Computed values

Task: estimate the r²SCAN+rVV10//rev-vdW-DF2 result for C2H6* → C2H5* + H* on Mo(321) (remark: the same calculation in rev-vdW-DF2 missed its lab check).
Answer: activation energy (E_a) relative to the adsorbed reactant state 0.42 eV and E_TS relative to the gas-phase reactant -0.08 eV

Task: estimate the rev-vdW-DF2 result for dissociation of adsorbed Al(N(CH3)2) into adsorbed Al and adsorbed N(CH3)2 on Al/Rh-terminated RhAl(110) (remark: this method missed its lab check).
Answer: activation energy (E_a) relative to the adsorbed reactant state 1.16 eV

Q: What does optB88-vdW//rev-vdW-DF2 give for CH3O* → CH3* + O* on Co(0001) (remark: the same calculation in rev-vdW-DF2 missed its lab check)?
A: The activation energy (E_a) relative to the adsorbed reactant state is 1.37 eV.

Q: What does r²SCAN+rVV10//rev-vdW-DF2 give for bond scission in Mo(HI)NI2* to give MoNI2* and HI* on a β-Mo2N(001) slab terminated by Mo and N atoms (remark: the same calculation in rev-vdW-DF2 missed its lab check; a lower path, on which other bonds change too, may exist; only an estimate, as no saddle converged)?
A: The activation energy (E_a) relative to the adsorbed reactant state is 0.76 eV.

Task: estimate the r²SCAN+rVV10//rev-vdW-DF2 result for the reaction Al(CH3)2Cl* → Al(CH3)2* + Cl* on Al/Ni-terminated NiAl(110) (remark: the same calculation in rev-vdW-DF2 missed its lab check; the saddle has no imaginary mode on a rigid slab).
Answer: activation energy (E_a) relative to the adsorbed reactant state 0.13 eV and E_TS relative to the gas-phase reactant -1.15 eV

Task: estimate the rev-vdW-DF2 result for formation of cyclo[C(O)CCHCHCCHCHCH2]* and H* from cyclo[C(O)CCHCH2CCHCHCH2]* on the Rh(211) facet (remark: this method missed its lab check).
Answer: activation energy (E_a) relative to the adsorbed reactant state 0.57 eV

Q: What does r²SCAN+rVV10//rev-vdW-DF2 give for the surface reaction Al(CH3CH(CH2)CH3)3Br(ads) → Al(CH3CH(CH2)CH3)2Br(ads) + CH3CH(CH2)CH3(ads) on aluminum-terminated Al3Ta(110) (remark: the same calculation in rev-vdW-DF2 missed its lab check; only an estimate, as no saddle converged)?
A: The activation energy (E_a) relative to the adsorbed reactant state is 0.51 eV.

Q: What does rev-vdW-DF2 give for the reaction dmbd* → CH3C(CH)C(CH2)CH3* + H* on Ru(10-15) (dmbd: 2,3-dimethylbutadiene) (remark: this method missed its lab check)?
A: The activation energy (E_a) relative to the adsorbed reactant state is 0.86 eV and the E_TS relative to the gas-phase reactant is -2.31 eV.

Q: What does r²SCAN+rVV10//rev-vdW-DF2 give for the reaction Al(N(CH3)2)I2* → Al(N(CH3)2)I* + I* on Al-terminated θ-CuAl2(001) (remark: the same calculation in rev-vdW-DF2 missed its lab check)?
A: The activation energy (E_a) relative to the adsorbed reactant state is 0.23 eV and the E_TS relative to the gas-phase reactant is -2.33 eV.

Q: What does rev-vdW-DF2 give for the reaction SiI2OCH(CH2N(CH3)2)(CH3)* → dmap* + SiI2* on Si-terminated NiSi2(111) (dmap: 1-dimethylamino-2-propoxide) (remark: this method missed its lab check; the saddle has no imaginary mode on a rigid slab; a reactant or product has no intact minimum)?
A: The activation energy (E_a) relative to the adsorbed reactant state is 0.68 eV.

Q: What does optB88-vdW//rev-vdW-DF2 give for the loss of one H atom from adsorbed CH2CH to the Ni/Si-terminated NiSi(111) surface, leaving C2H2* and H* (remark: the same calculation in rev-vdW-DF2 missed its lab check)?
A: The activation energy (E_a) relative to the adsorbed reactant state is 1.38 eV.

Q: What does rev-vdW-DF2 give for CHCHCHC* dissociation into CHCHC* and CH* on Ir(111) (remark: this method missed its lab check)?
A: The activation energy (E_a) relative to the adsorbed reactant state is 0.89 eV.

Task: estimate the RPBE//rev-vdW-DF2 result for SiH2Cl2* → SiH2Cl* + Cl* on Si-terminated C54-TiSi2(111) (8.8 preadsorbed Si/nm²) (1.36 nm² cell) (remark: the reactant is unbound in this method, so this means little).
Answer: activation energy (E_a) relative to the adsorbed reactant state 0.99 eV

Task: estimate the optB88-vdW//rev-vdW-DF2 result for the elementary step cyclo[CH(SiH3)CHCHCHCH]* → cyclo[CH(SiH2)CHCHCHCH]* + H* over Si-terminated IrSi(011) (lattice parameters b < a < c) (remark: the same calculation in rev-vdW-DF2 missed its lab check; it probably has a faster way to split; DFT didn't follow the whole path).
Answer: activation energy (E_a) relative to the adsorbed reactant state 0.76 eV and E_TS relative to the gas-phase reactant -0.81 eV

Q: What does rev-vdW-DF2 give for the elementary step CHCCH* → CHC* + CH* on Si-terminated PtSi(011) (b < a < c setting) (remark: this method missed its lab check)?
A: The activation energy (E_a) relative to the adsorbed reactant state is 3.02 eV.

Q: What does rev-vdW-DF2 give for SiH3SiH2SiH2(a) → SiH3SiH2(a) + SiH2(a) at the Si-terminated CoSi2(111) surface (remark: this method missed its lab check; a pose with a barely broken bond is lower)?
A: The activation energy (E_a) relative to the adsorbed reactant state is 0.23 eV.

Q: What does r²SCAN+rVV10//rev-vdW-DF2 give for cyclo[CH(SiCl)CHCHCHCH]* to cyclo[CH(Si)CHCHCHCH]* + Cl* over Ru/Si-terminated CsCl-type RuSi(110) (remark: the same calculation in rev-vdW-DF2 missed its lab check)?
A: The activation energy (E_a) relative to the adsorbed reactant state is 1.25 eV.

Task: estimate the rev-vdW-DF2 result for H loss from BH2OCH(CH2N(CH3)2)(CH3)* to give BHOCH(CH2N(CH3)2)(CH3)* + H* on the Cu(111) facet (remark: this method missed its lab check).
Answer: activation energy (E_a) relative to the adsorbed reactant state 0.30 eV and E_TS relative to the gas-phase reactant -0.28 eV

Q: What does r²SCAN+rVV10//rev-vdW-DF2 give for H elimination from cyclo[CH2CH2CHCHCH]* to give CpH* and H* on the Al/Sc-terminated (111) facet of Al3Sc (remark: the same calculation in rev-vdW-DF2 missed its lab check)?
A: The activation energy (E_a) relative to the adsorbed reactant state is 0.39 eV.

Task: estimate the rev-vdW-DF2 result for formation of cyclo[C(CH)CCHCHCH]* and H* from cyclo[C(CH2)CCHCHCH]* on the Pt(111) facet (remark: this method missed its lab check).
Answer: activation energy (E_a) relative to the adsorbed reactant state 0.97 eV

Task: estimate the r²SCAN+rVV10//rev-vdW-DF2 result for the reaction Hf(HN(CH3)2)(N(CH3)2)N* → Hf(N(CH3)2)N* + HN(CH3)2* on Hf/N-terminated HfN(100) (remark: the same calculation in rev-vdW-DF2 missed its lab check; the program warned about an electronic state).
Answer: activation energy (E_a) relative to the adsorbed reactant state 0.59 eV

Q: What does r²SCAN+rVV10//rev-vdW-DF2 give for the surface reaction SiClN(CH3)2(a) → SiN(CH3)2(a) + Cl(a) on the Si termination of hexagonal MoSi2(10-11) (remark: the same calculation in rev-vdW-DF2 missed its lab check)?
A: The activation energy (E_a) relative to the adsorbed reactant state is 0.65 eV.

Task: estimate the r²SCAN+rVV10//rev-vdW-DF2 result for SiHCl* → SiH* + Cl* on Ni(111) (remark: the same calculation in rev-vdW-DF2 missed its lab check).
Answer: activation energy (E_a) relative to the adsorbed reactant state 0.08 eV